[HSE06 on r2SCAN geometries] InGaZnO4 (amorphous, low density, 4.75 g/cm³), Ga atom (bonded to 4 O; 3.50 Å from the defect) at interstitial H (charge -1; as H on metal; nearest metals Zn at 1.7 Å, In at 1.9 Å, In at 3.4 Å, Zn at 3.5 Å and Ga at 3.5 Å) (remark: such values missed their lab check; a learned potential made the glass; usually not the lowest form at this charge; includes a lasting rearrangement of the glass): ⁷¹Ga QCC (C_Q) = -15.1 MHz
[DD-RSH-CAM] bixbyite In2O3, As-on-O substitution (remark: an unsure finite-size correction; the host's gap may be too wide; this method missed its lab check): ε(5+/3+) − Ev = 2.47 eV, Ec − ε(5+/3+) = 1.20 eV
[scalar-relativistic MP2] isolated neutral Kr–I atom pair, lowest electronic state found, head-on collision, by centre-of-mass energy (remark: not checked against measurements): distance of closest approach r0 at E = 1000 eV = 0.694 angstrom, distance of closest approach r0 at E = 3000 eV = 0.4858 angstrom
[CCSD(T)//ωB97X-D3(BJ)] electron-impact dissociative attachment of SiFClBr gas forming SiFCl and Br⁻ (remark: not checked against measurements): 0 K thermochemical threshold energy = -1.29 eV
[transition-state theory on r2SCAN+rVV10] α-cristobalite SiO2(101) with 4.9 single silanols per nm², reaction O-Hf(OEt)3* → O-HfH(OEt)2* + MeCH=O (β-hydride elimination; following O-H* + Hf(OEt)4 → O-Hf(OEt)3* + EtOH; the grafted Hf is bonded to one O and one OH of the surface), 1.63 nm² cell (remark: not checked against measurements; the products lie above the transition state; the saddle may be that of another motion): common logarithm of the reaction rate constant over the barrier (s⁻¹) at T = 100 °C = -12.6, common logarithm of the reaction rate constant over the barrier (s⁻¹) at T = 200 °C = -7.3, common logarithm of the reaction rate constant over the barrier (s⁻¹) at T = 300 °C = -3.8, common logarithm of the reaction rate constant over the barrier (s⁻¹) at T = 400 °C = -1.3
[LAK on r2SCAN geometries] heavily doped Si (Fd-3m) with Te substituting for 0.781% of the host atoms (3.9×10²⁰ cm⁻³), periodic array of neutral dopants, at the undoped r2SCAN lattice, no spin-orbit coupling (remark: not checked against measurements): number of conduction-band electrons per donor = 2
[ωB97M-V/SMD//B3LYP-D4 with no outer waters] neutral complex [In(SO4)(OH)(H2O)4] in water, octahedral, singlet, ligand bound by 1 sulfuryl O; ligand, in any protonation state: sulfate: HOMO eigenvalue = -10.109 eV, lowest virtual orbital energy εL (possibly a diffuse state) = 0.162 eV, solvation energy ΔE_solv in implicit solvent = -278.1 kJ mol⁻¹, dipole moment = 16.30 D
[B3LYP-D4/C-PCM with no outer waters] aqueous [LaF3(H2O)5], distorted dodecahedral, singlet: shortest lanthanum–fluorine bond length = 2.308 angstrom, length of the longest lanthanum–fluorine bond = 2.445 angstrom, shortest La–O(water) distance = 2.677 angstrom, maximum La–O distance to coordinated water = 2.913 angstrom
[optB86b-vdW on r2SCAN geometries] hexagonal TaSi2 (P6_222), Pt diffusing by the vacancy mechanism, on Si's site, paired with a vacancy of Si, rich limits set by the pure elements or spontaneous vacancies, ignoring other compounds (remark: the same calculation in r2SCAN missed its lab check; diffusion in real samples may be far faster): Q with thermal equilibrium vacancies (Ta-rich limit) = 2.15 eV, Q with thermal equilibrium vacancies (Si-rich limit) = 2.83 eV
[DD-RSH-CAM] paratellurite (TeO2), Mo-on-Te substitution (remark: less sure for a partly filled d or f shell; the host's gap may be too wide): ε(2+/0) − Ev = 2.35 eV, Ec − ε(2+/0) = 2.58 eV, acceptor ionization energy (0/-) = 2.71 eV, Ec − ε(0/-) = 2.22 eV, ε(-/2-) − Ev = 3.47 eV, Ec − ε(-/2-) = 1.46 eV
[r2SCAN-D4//ωB97X-D3(BJ)] cleavage of the Bi(SH)2–SH bond in gas-phase Bi(SH)3 (remark: not checked against measurements): bond dissociation energy at 0 K = 2.28 eV
[PBE0-D3(BJ)] gas-phase reaction MnCp(CO)2(PMe3) → MnCp(CO)(PMe3) + CO: reactant Mn-C distance to the leaving group = 1.755 angstrom, Wiberg-Mayer bond order to the leaving group (total) = 1.11, relaxed force constant of the bond that breaks = 362 N/m, net charge on the dissociating ligand in the undissociated reactant from Bader analysis = -0.34 e, ΔE_elec for dissociation into unrelaxed fragments = 249 kJ mol⁻¹
[LDA on r2SCAN geometries] cubic GaN (F-43m), (111) ISF: planar fault energy = -42.8 mJ/m²
[ωB97M-V//ωB97X-D3(BJ)] the gas-phase dissociation AlF3(CO)⁻ → AlF3⁻ + CO (remark: not checked against measurements): E_diss at 0 K = 0.99 eV
[ωB97X-D3(BJ)] gas-phase silylation Ni(CH2CHCH2)Cp + SiH4 → Ni(SiH3)Cp + CH3CHCH2: first reactant's reacting Ni–C bond length = 1.94 angstrom, MBO(Ni–C) for the reacting bond in the first reactant = 1.96, Hirshfeld partial charge on the Ni atom of the first reactant = 0.10 e, reacting H-Si bond distance in reactant 2 = 1.48 angstrom, Mayer bond order (MBO) of the reactive H–Si bond in the second reactant = 0.96
[r2SCAN+rVV10] otherwise H-terminated Si(110), band of the Si-H stretch of SiH bonded to Ge and two Si (one mode per cell) at the reacting site after the step Si2H6(g) → Si2H5* + H* (at two bonded surface atoms (bare Ge and bare Ge)), 1.3 nm² cell (remark: the product may have lower forms): harmonic normal-mode frequency = 2150 cm^-1, anharmonic frequency (Morse estimate) = 2070 cm^-1, harmonic vibrational frequency upon H-to-D isotopic substitution = 1546 cm^-1
[r2SCAN meta-GGA] Zn at the Σ11 (113)[1-10] STGB in fcc Cu, substituting for Cu, 1.18 solute atoms per nm²: shortest Zn-Cu contact = 2.54 angstrom, q_Bader(Zn solute) = 0.25 e, expansion normal to the boundary relative to the clean boundary = 0.02 angstrom
[LAK on r2SCAN geometries] In-substituted Si3Ge (P-4m2, 4.17% of the Si sublattice, dopant concentration 1.5×10²¹ cm⁻³), ordered alloy, periodic array of neutral dopants, site beside 2 Si and 2 Ge, at the undoped r2SCAN lattice, site symmetry mm2, no spin-orbit coupling (remark: not checked against measurements; another form is close in energy, and other methods may prefer it; the band is ill-defined at some k-points; the mass is rough, as the band is strongly mixed): doped-to-undoped band velocity ratio at the Fermi surface, corrected for supercell band folding = 0.96
[DFT (PBEsol)] cubic Pt (Fm-3m), suspended 0.93 nm diameter [111]-oriented nanowire, 31 atoms per repeat (remark: this method missed its lab check on elements' work functions): Φ = 5.43 eV
[rev-vdW-DF2//r2SCAN+rVV10] α-Al2O3(0001) following HBr adsorption on the bare surface to θ = 7.3 nm⁻², removal of one surface atom as H2O(g), 1.37 nm² cell (remark: not checked against measurements; a rebuilt layer, which a real surface needn't reach; an upper bound): removal energy at the easiest site found, with any ligands taken from the surface = 1.92 eV
[DFT-LDA] tetragonal (P42/nmc) HfO2 with Ca on 6.25% of the cation sites and compensating vacancies on 3.12% of the O sites, clamped to the polar phase's (111) plane at -2% biaxial strain, in its own lowest orientation, one quasi-random Hf30Ca2O62 cell (remark: not checked against measurements; the tetragonal cell is distorted, and is tetragonal only on average): shortest pseudocubic lattice parameter = 5.021 angstrom, intermediate edge length of the pseudocubic cell = 5.047 angstrom, longest pseudocubic lattice parameter = 5.070 angstrom
[r2SCAN meta-GGA] C (Fd-3m), H on C's site, charge +1, H relaxed off the site: H off-centering distance d_off = 0.63 angstrom
[PBE0-D3(BJ)] gaseous HfBr4: Hf-Br coordination bond length, from central Hf to ligand Br = 2.449 angstrom, IAO partial charge of the central Hf atom = 1.05 e, Bader partial charge on the central hafnium atom = 2.27 e
[PW6B95-D3(BJ)//ωB97X-D3(BJ)] gas-phase protolysis Mo(CH2CHCH2)Cp(CO)2 + CH3OH → Mo(CH3O)Cp(CO)2 + CH3CHCH2 (remark: the same calculation in ωB97M-V missed its lab check on transition metals' reaction enthalpies): ΔH_rxn at 298 K = 51.3 kJ mol⁻¹
[HSE06 on r2SCAN geometries] ZnO (P63mc) at a doping level of 2.6×10²¹ cm⁻³ (6.25% substitution of Zn by Y), periodic array of neutral dopants, at the undoped r2SCAN lattice, no spin-orbit coupling (remark: this method missed its lab check): calculated bandgap shift of the undoped host with the same number of added electrons and a uniform compensating background = -0.273 eV, optical band gap widening (undoped host, same electron concentration, jellium background) = 1.819 eV, optical effective mass of the undoped host with the same number of electrons added in a jellium background = 0.531 m_e, Drude plasma frequency of the pristine host with the same electron concentration and a uniform compensating background = 2.62 eV
[r2SCAN+rVV10] SiCl4 adsorbed on β-Si3N4(10-10) with 4.5 NH2 and 4.5 NH per nm², coverage 0.76 per nm², intact: q_ads (Bader, net) = -0.10 e, adsorption-induced vacuum level shift = 1.85 eV
[r2SCAN+rVV10//rev-vdW-DF2] SiC on Si-terminated CoSi2(111) (remark: the same calculation in rev-vdW-DF2 missed its lab check): ΔE_form with CH4, SiH4 and H2 gases as the energy reference = 2.14 eV
[r2SCAN on r2SCAN+rVV10 geometries] proton forming a bond with one N atom in the 180° (11-20) domain wall of wurtzite-structured AlN, the armchair inversion boundary, charge +1, one defect per 107 Å² of wall, wall moving held flat (remark: not checked against measurements): domain-wall propagation barrier in the absence of the defect, at equal wall area = 2.048 eV
[rev-vdW-DF2] the reaction cyclo[CH2CH2CH2CHCHCH]* → chd* + H* on W(110), chd: 1,3-cyclohexadiene: length of the breaking C-H bond in the transition state = 1.49 angstrom, absolute value of the transition-state imaginary frequency, frozen slab = 907 cm^-1, net QTAIM charge on the adsorbate in the transition state = -1.02 e, ΔE_ZPE‡ for the forward reaction = -0.12 eV
[transition-state theory on RPBE//r2SCAN+rVV10] hydrogen-covered Si(001)-(2×1) surface, apart from the reaction site, with one arsenic atom directly underneath that site, reaction SiH2Cl2(g) → SiH2Cl* + Cl* (dissociative adsorption) at the two atoms of one dimer (bare Si and bare Si), 2.36 nm² cell (remark: r2SCAN+rVV10 missed its lab check on barriers; a barrierless path may exist): log₁₀ of the rate of crossing the barrier from the gas, per free site, in s⁻¹, at p = 1 Torr and T = 400 °C = -4.2, log₁₀ of the rate of crossing the barrier from the gas, per free site, in s⁻¹, at p = 1 Torr and T = 600 °C = -2.9, log₁₀ of the rate of crossing the barrier from the gas, per free site, in s⁻¹, at p = 1 Torr and T = 800 °C = -2.0, log₁₀ of the rate of crossing the barrier from the gas, per free site, in s⁻¹, at p = 1 Torr and T = 1000 °C = -1.4
[r2SCAN meta-GGA] amorphous In-Ga-Zn-O (In:Ga:Zn = 4:1:1), In atom (bonded to 6 O; 3.29 Å from the defect) at an O vacancy holding one H (charge -1; as H on metal; the missing O was bonded to 3 In and 1 Ga; nearest metals In at 1.6 Å, In at 1.7 Å, In at 2.5 Å, In at 3.3 Å and In at 3.4 Å) (remark: such values missed their lab check, which had only other elements; a learned potential made the glass; it may ionize in a larger cell; metals trap two of the electrons, and in HSE06 such forms are almost never as stable as charge +1): indium-115 quadrupolar coupling C_Q = -232 MHz, ηQ = 0.87
[r2SCAN-D4//PBE0-D3(BJ)] gas-phase reaction Sn(OMe)4 → SnH(OMe)3 + HCHO (remark: not checked against measurements): single-step barrier height in enthalpy at 298 K = 187.6 kJ mol⁻¹